DFT results

Within DFT (r2SCAN), a Zn atom (bonded to 4 O; 2.74 Å from the defect) at an O vacancy (charge +2; the missing O was bonded to 1 In and 3 Zn; nearest metals Zn at 2.0 Å, In at 2.2 Å, Zn at 2.4 Å, Zn at 2.7 Å and Zn at 3.3 Å) in amorphous InGaZnO4 (remark: such values missed their lab check; a learned potential made the glass; includes a lasting rearrangement of the glass) is found to have a quadrupole coupling C_Q of ⁶⁷Zn of -16.9 MHz and a field-gradient asymmetry η of 0.88.